Calculations on monoclinic Mg2Y2Cu2AsP3 (Cm) with r2SCAN+D3(BJ)-ATM yield an energy of mixing ΔE_mix (reference states: MgYCuP2 and MgYCuAs2, both in space group P3m1) of 8.516 meV/atom.